Simulation summary

compound, space group, system, lab value, functional, remark, result
SrHgSn2, Cmcm, -, -, DFT (PBEsol), -, mean density of states in a window of roughly ±0.2 eV centred on EF 0.326 states/eV per atom
B2 baria, -, -, BaO (Fm-3m): band gap = 4.2 eV (single crystal), HISS+SOC, -, calculated band gap 3.75 eV
L21 TiRu2Si, -, +0.5% [110] uniaxial strain, -, optB88-vdW, -, "mean density of states in a window of roughly ±0.2 eV centred on EF 0.025 states/eV per atom; energy difference ΔE with respect to the unstrained lattice 0.332 meV per atom; σ (uniaxial, tension positive) 1.527 GPa"
Ti2NbSiGe5, C2, at 2 GPa, -, DFT (r2SCAN), -, unit-cell edge length a 4.880 angstrom; cell parameter along the b axis 8.431 angstrom; c-axis length 6.731 angstrom; calculated density 6.954 g/cm³; average nearest-neighbor distance 2.631 angstrom; shortest bond length from Ge to its first coordination sphere 2.607 angstrom
C14H24CoN2O15P4, C2/c, -, -, SCAN0, "doubtful: the run may have ended in a false, metastable or unconverged electronic or spin state", largest single-site spin moment (m_max) 0.952 Bohr magnetons
WMo2S2Te4, P3m1, +2% [11-20] uniaxial strain, -, r²SCAN+D3(BJ), -, average transverse strain -0.381 %
4H-zinc(II) sulfide, -, "-3% [1-100] uniaxial strain, lateral dimensions fixed", "unstrained ZnS (4H, P63mc): band gap = 3.85 eV", HLE16, -, calculated smallest direct gap 3.697 eV
NbTaTi2O8, C222, -, -, DFT (PBEsol), -, ΔEf -2.91 eV per atom